DFT results

crystal & space group & case & method & remark & net magnetic moment [μB per atom] \\
\hline
Rh2CoGe & I4/mmm & on the lattice of Rh2CoSn & DFT-PBEsol & - & 0.58 \\
Fe$_3$B (triiron boride) & I$\bar{4}$2m & (100) plane strained biaxially by -1.2% & DFT-HSE06 & - & 2.05 \\
Pt$_3$Ni$_4$Cu & I4/mmm & P = 15 GPa & rVV10 & doubtful & 0.38 \\
ScVCr$_2$O$_6$ & R3 & - & LAK & not the ground state & 0.80 \\
PuRh2Si2 & I4/mmm & +3% biaxial strain in the (100) plane & DFT-HSE06 & not the ground state & 1.08 \\
FeCSi & C2/m & ferromagnetic configuration & DFT-PBEsol & - & 0.15 \\
Os$_2$Co$_3$Ge & P$\bar{3}$m1 & - & WC & - & 0.26 \\
L12 Ni$_3$In & - & ferromagnetic configuration & TPSS & - & 0.19 \\